a parallel bilayer of CdI2-type CaBr2 in AbC CaB stacking, sites lettered from the bottom, anions in capitals; DFT (LDA) (remark: not checked against measurements); ΔE relative to AbC AbC stacking 51.35 meV per unit cell; perpendicular distance between facing atomic planes of neighbouring layers 3.715 Å
amorphous oxide of In and Ga in the atomic ratio 2:1, O atom (bonded to 1 In and 2 Ga at 1.84 to 2.18 Å), non-defective cell, melt-quench realization 8; LAK on r²SCAN geometries (remark: such values missed their lab check; a learned potential made the glass); ¹⁷O QCC (C_Q) -3.64 MHz
Ru (P63/mmc, no. 194), interstitial H paired with Si substituting for Ru, supercell with 96 lattice sites; PBEsol on rescaled r²SCAN geometries (remark: not checked against measurements; only an order of magnitude, with no vibrational entropy); log₁₀ Keq for the pairing reaction X + Y ⇌ XY at 100 °C (dilute limit, concentrations normalized per host atom) 1.6; log₁₀ Keq for the pairing reaction X + Y ⇌ XY at 400 °C (dilute limit, concentrations normalized per host atom) 1.4
AlN(10-10) fully covered with Al–NH2 and N–H groups (one adsorbate per top-layer Al or N), band of the Al-N stretch of NH2 bonded to Al and Hf (one mode per cell) at the reacting site before the step N-H* + N-Hf(NH2)3* → (N)2Hf(NH2)2* + NH3 (earlier: HfCl4 binds at N-H and loses Cl as HCl, then NH3 replaces the grafted group's Cl with NH2, releasing HCl (three times)), cell area 0.9 nm²; rev-vdW-DF2 (remark: not checked against measurements); infrared band strength per cell for out-of-plane polarisation 0.2 km/mol
CoSi2 (Fm-3m, no. 225), decohesion at a (111) layer of germanium atoms substituting for silicon, fluorite (C1) structure, 2.05 Ge atoms/nm², i.e. 1 per 4 primitive cells of the cleavage plane, no net charge in the cell, fracture between atomic planes separated by 1.53 Å, both surfaces terminated by Si; PBEsol on rescaled r²SCAN geometries (remark: not checked against measurements); segregation energy per Ge atom from the bulk to the relaxed fracture surface (negative for an embrittler) -0.68 eV; change in relaxed work of separation ΔW_sep/W_sep,0 relative to the pure crystal -6.5 %; relaxed W_sep (total for the two surfaces) 3.20 J m-2
bare rutile TiO2(110), top Ti atom (originally bonded to 5 O) carrying 2 OiPr (the surface has 2 H on its O atoms), 1.15 nm² cell; r²SCAN+rVV10 (remark: a state may be metastable; sensitive to the slab's thickness); QTAIM charge of the Ti atom 2.29 e; Q_Bader(ligands, total) -1.16 e; Ti atom outward displacement 1.23 Å; length of the shortest bond between Ti and a surface atom 1.84 Å; Nb(Ti–surface), remaining 3
polar o-phase (Pca21) HfO2 (100) film with 6 layers of metal ions and vacuum on both sides, polarization along c, 1×2 supercell of 51 Å², unpassivated, 1 Be on Hf sites plus 1 V_O, dopants in the central layers; one-shot HSE06 on r²SCAN+rVV10 orbitals and geometries (remark: not checked against measurements; the doped film is only metastable; the k-mesh can miss a band edge); ionization energy (IE) on the side with the higher vacuum energy 8.45 eV; E_vac − E_VBM at the surface with the lower E_vac 8.29 eV; χ (face with higher E_vac) 3.05 eV; lower-vacuum-level-side electron affinity 2.88 eV; calculated Eg (counting any surface states) 5.41 eV
amorphous In-Zn oxide (In:Zn = 1:3), 54 Zn atoms, defect-free, quenched sample 5; DFT-r2SCAN (remark: not checked against measurements; a learned potential made the glass); standard deviation of per-atom Zn 1s binding-energy shifts in the initial-state approximation 0.23 eV; minimum initial-state Zn 1s binding energy shift relative to the mean -0.50 eV; highest Zn 1s binding energy shift from the atoms' average in the initial-state approximation 0.45 eV
hydroxylated monoclinic HfO2(-111), with 2.3 terminal OH and 2.3 bridging OH per nm², band of the O-H stretch of OH bonded to Hf (one mode per cell) at the reacting site before the step O-H* + MoF6 → O-MoF5* + HF, 1.3 nm² cell; DFT-PBEsol (remark: not checked against measurements; other bonds also changed, which the equation doesn't show; rough, from few k-points); integrated IR absorption intensity per cell, summed over both in-plane polarisations 9.7 km/mol
amorphous oxide of In and Zn in the atomic ratio 5:1, O atom (bonded to 4 In; 3.12 Å from the defect) at interstitial H (charge -1; as a hydroxyl; nearest metals Zn at 2.4 Å, In at 2.6 Å, In at 2.9 Å, In at 3.0 Å and In at 3.0 Å); HSE06 on r²SCAN geometries (remark: such values missed their lab check; a learned potential made the glass; the structure isn't a minimum in HSE06; it may ionize in a larger cell; metals trap two of the electrons, and in HSE06 such forms are almost never as stable as charge +1; includes a lasting rearrangement of the glass); ¹⁷O QCC (C_Q) -2.08 MHz
Al(C2H5)2Cp adsorbed on Al-terminated D023-ZrAl3(110); rev-vdW-DF2 (remark: some starts fell apart, so it may be short-lived); d_min(Al_ads-Al_surf) 2.72 Å; closest Al(ads)–Zr(surf) contact 2.99 Å; closest C(ads)–Al(surf) contact 2.44 Å; longest Al–C bond in the adsorbed species 2.18 Å; maximum C–C bond distance in the adsorbate 1.54 Å
scandium-doped HfO2 in the polar Pca2_1 phase, Sc on 6.25% of cation sites with compensating V_O on 1.56% of O sites, (111)-oriented film at 0% epitaxial strain, biaxial, one Hf30Sc2O63 special quasirandom structure, uniform switching through the Pbcm phase, oxygen ions passing through the cation planes; DFT-r2SCAN (remark: not checked against measurements); polarization switching barrier 178.6 meV per formula unit; relative energy of the reversed state (initial state = 0, dopants not redistributed) 1.8 meV per formula unit; switched charge density along c divided by two (Ps) 68.5 μC/cm2
Au (Fm-3m, no. 225), manganese on a gold site at a coherent twin boundary (CTB) on (111); RPBE on r²SCAN geometries (remark: not checked against measurements); E_seg at the site nearest the fault plane, negative for binding 0.015 eV; segregation energy at the lowest-energy site near the fault (negative = bound) 0.000 eV
Mn_4/Si(100)-p(2×2), clean, asymmetric dimers, minimum-energy configuration found, non-reacted with the surface; r²SCAN+rVV10 (remark: this method missed its lab check; includes a change of depth between the clusters; its magnetic state differs between methods; the flat form isn't level); fragmentation energy into adsorbed clusters of 2 and 2 atoms 0.23 eV
C diffusion along the coincidence interface of Ru(0001) with N-terminated wurtzite AlN(000-1), 4:3 coincidence cell, rotation angle 30°, AlN strained by 0.5% and 0.5%; DFT-PBEsol (remark: the same calculation in r2SCAN missed its lab check; an idealized interface); diffusion activation energy along [2-1-10], including any defect formation 1.68 eV; diffusion activation energy along [01-10], including any defect formation 1.68 eV; minimum activation energy over directions, referenced to bulk diffusion 0.10 eV; lowest grain-boundary diffusion activation energy relative to bulk, including the segregation energy -0.50 eV
SiC (P63mc, no. 186), copper replacing silicon at the carbon-core 90° Shockley partial basal dislocation, 4H polytype, Burgers vector 1/3⟨1-100⟩, line along ⟨11-20⟩, glide plane (0001), core structure: glide set, with the single-period reconstruction, one defect per 12.3 Å of line; dielectric-dependent r²SCAN hybrid on r²SCAN geometries (remark: the same calculation in r2SCAN missed its lab check in Si); defect–dislocation interaction energy at EF = Eg/2 above the VBM, attraction counted as positive, charge 0 at the core and -1 in bulk 1.20 eV
Ge (Fd-3m) with Be on 0.781% of the Ge sites (3.4×10²⁰ cm⁻³), periodic array of neutral dopants, at the undoped r2SCAN lattice; DFT-r2SCAN (remark: not checked against measurements); calculated strain-only band gap change ΔEg on doping 0.013 eV
amorphous Ga-Zn oxide (Ga:Zn = 1:2), O atom (bonded to 2 Ga and 2 Zn; to 1 Ga and 2 Zn without the defect; 2.94 Å from the defect) at interstitial H (charge -1; as a hydroxyl; nearest metals Ga at 2.4 Å, Ga at 2.5 Å, Zn at 2.8 Å, Ga at 2.8 Å and Zn at 3.3 Å); DFT-r2SCAN (remark: not checked against measurements; a learned potential made the glass; it may ionize in a larger cell; metals trap two of the electrons, and in HSE06 such forms are almost never as stable as charge +1; includes a lasting rearrangement of the glass; without the cell's charged background, about 0.2 eV higher per unit of positive charge; with the core hole its sign may differ); initial-state O 1s core-level binding energy shift relative to the O average in the defect-free film 0.11 eV; initial-state contribution to the O 1s binding energy shift, referenced to the same atom with no defect present 0.63 eV
SiO2 on strained Si0.75Ge0.25(001) lattice-matched in plane to Si, O atom (bonded to 1 H at 1.05 Å and 2 Si at 1.72 to 1.73 Å; bonded to the added H; 4.2 Å into the amorphous SiO2 from the interface) at interstitial H (charge +1; 4.8 Å into the amorphous SiO2 from the interface) in a stack; HSE06 ΔSCF (remark: atoms' shifts narrowly missed their lab check; one small model of the interface; the alloy is an ordered stand-in); O 1s core-level shift with respect to the mean binding energy in the interior of a-SiO2 without the defect 2.92 eV
A-type La2O3, O–O complex (O_i–O_i), charge -2, at a 6-fold site of O, C1 symmetry, local vibrational mode: the 6th highest of 6, mostly of atoms other than the defect's O and O; DFT-r2SCAN (remark: its lab check passed, but had no case like this; may lie within the host's longitudinal optical band); harmonic wavenumber 564 cm^-1; harmonic vibrational wavenumber after ¹⁶O → ¹⁸O substitution of both defect O atoms 562 cm^-1
diamond (Fd-3m) with Ge on 1.56% of the C sites (2.8×10²¹ cm⁻³), periodic array of neutral dopants, at the undoped r2SCAN lattice, no spin-orbit coupling; TASK on r²SCAN geometries (remark: not checked against measurements); doping-induced valence band edge shift (aligned at the host cores) 0.211 eV; unfolded spectral weight of the valence band maximum 91 %; atom-projected weight of Ge at the valence band edge EV 5.4 %; dopant-induced CB edge shift (host-core reference) -0.008 eV; spectral weight retained by the conduction band edge 95 %; Ge contribution to the conduction band minimum 3.4 %
alpha-cristobalite SiO2 (101) surface carrying 4.9 × 10¹⁴ single silanols/cm², band of the bend of OH bonded to Si (the highest in wavenumber of 3 such; one mode per cell) at the reacting site after the step O-H* + SiPh(OMe)3 → O-SiPh(OMe)2* + MeOH, cell area 1.6 nm²; DFT-PBEsol (remark: such values missed their lab check in r2SCAN+rVV10; another conformer than in r2SCAN+rVV10; the product may have lower forms); harmonic wavenumber 1050 cm^-1
Ni (Fm-3m, no. 225), vacancy-assisted diffusion of substitutional Co on Ni sites, path: the lowest for long-range travel; RPBE (remark: a rival form or path lies close; this method missed its lab check); migration barrier at a hydrostatic volumetric strain of -1.5% 1.110 eV; migration barrier at a hydrostatic volumetric strain of +1.5% 1.043 eV; diffusion barrier with -2% equibiaxial strain applied in the (111) plane (most favourable orientation) 1.124 eV; diffusion barrier with +2% equibiaxial strain applied in the (111) plane (most favourable orientation) 1.001 eV; lowest migration barrier over all orientations with uniaxial stress along [100] giving -1% strain 1.045 eV; lowest migration barrier over all orientations with uniaxial stress along [100] giving +1% strain 1.000 eV
monoclinic ZrO2 (P21/c, no. 14), Fe at the Zr position (FeZr), spin-polarized, total moment 6 μB at charge state +2 and 5 μB at charge state +1; DFT-r2SCAN (remark: the spin is unsure; one charge would lose its carrier to a band; the host also self-traps holes; such energies were too low in their lab check); vertical hole photoionization energy of the defect in charge state +2 0.62 eV
amorphous HfO2 between TaN(001) electrodes with 4.8 more O per nm², O atom (bonded to 1 Si at 1.64 Å and 2 Hf at 2.08 to 2.20 Å; bonded to the added Si; 4.3 Å into the amorphous HfO2 from the electrode's outer plane) at Si on Hf's site (3.0 Å into the amorphous HfO2 from the electrode's outer plane) in a stack; LAK ΔSCF on r²SCAN geometries (remark: atoms' shifts narrowly missed their lab check; one small model of the interface; the stack has a lower, rebuilt form; includes a wider rearrangement of the stack; the shift's zero is unsure by a few tenths of an eV); O 1s XPS chemical shift from the mean binding energy 3–5.5 Å from the metal electrode in defect-free amorphous HfO2 0.83 eV
gaseous Mg(OH)(dmap), name: (1-dimethylamino-2-propoxo)(hydroxo)magnesium; ωB97X-D3(BJ); Hirshfeld partial charge on magnesium 0.60 e; Hirshfeld (stockholder) charge of coordinated OH -0.41 e; Hirshfeld charge on the 1-dimethylamino-2-propoxo ligand -0.19 e
HfHNF* → HfNF* + H* on Hf/N-terminated HfN(100); rev-vdW-DF2 (remark: this method missed its lab check); ETS − EIS, with the adsorbed reactant as initial state 1.04 eV
oxygen vacancy near the a-SiO2/a-InGaZnO4 interface (model 2), at a depth of 1.2 Å in amorphous InGaZnO4 from interface 1; TASK (remark: one site in one model; shallow levels aren't counted; the defect moves or rebonds away from this site; a lower structure may be missing); charge state stable throughout the band gap of amorphous InGaZnO4 2 e
bimolecular gas-phase exchange Hf(CH3)3F + Al(CH3)3 → Hf(CH3)4 + Al(CH3)2F; collision-limit rate theory on CCSD(T)//ωB97X-D3(BJ) (remark: not checked against measurements; no saddle was found, and the real rate may be far lower); log10 k∞ at 100 °C (upper limit, k∞ in cm³ molecule⁻¹ s⁻¹) -15.0; log10 k∞ at 200 °C (upper limit, k∞ in cm³ molecule⁻¹ s⁻¹) -13.8; log10 k∞ at 300 °C (upper limit, k∞ in cm³ molecule⁻¹ s⁻¹) -13.0; log10 k∞ at 400 °C (upper limit, k∞ in cm³ molecule⁻¹ s⁻¹) -12.5
amorphous oxide of Ga and Zn in the atomic ratio 5:1, Ga atom (with a share of the trapped electrons; neighbours O at 1.89, 1.91 and 1.96 Å; nearest metal Ga at 2.50 Å; 1.57 Å from the defect) at an O vacancy (charge 0; the missing O was bonded to 3 Ga; nearest metals Ga at 1.6 Å, Ga at 1.6 Å, Ga at 2.9 Å, Zn at 3.7 Å and Ga at 3.7 Å); HSE06 ΔSCF on r²SCAN geometries (remark: not checked against measurements; a learned potential made the glass); gallium 2p core-level binding energy minus its mean value in the film without defects -0.97 eV
amorphous Ga-Zn oxide (Ga:Zn = 2:1), Ga atom (neighbours O at 1.87, 1.91, 1.93, 1.93 and 2.07 Å; nearest metal Ga at 2.99 Å; 5.38 Å from the defect) at an O vacancy holding one H (charge 0; as H on metal; the missing O was bonded to 2 Ga and 1 Zn; nearest metals Zn at 1.7 Å, Ga at 1.8 Å, Ga at 2.2 Å, Zn at 3.8 Å and Zn at 3.8 Å); HSE06 on r²SCAN geometries (remark: a learned potential made the glass; the structure isn't a minimum in HSE06; it may ionize in a larger cell; this form is never the stable one in HSE06); s-like net spin within the atom's PAW radius 0.006 electrons; np↑ − np↓ within the atomic PAW sphere 0.003 electrons; d contribution to the atomic spin moment inside the PAW sphere 0.001 electrons
amorphous oxide of In and Ga in the atomic ratio 3:1, O atom (bonded to 3 In; 2.91 Å from the defect) at interstitial H (charge +1; as a hydroxyl; nearest metals In at 2.5 Å, In at 2.7 Å, In at 2.9 Å, In at 3.2 Å and In at 3.3 Å); HSE06 on r²SCAN geometries (remark: such values missed their lab check; a learned potential made the glass); ¹⁷O QCC (C_Q) 4.95 MHz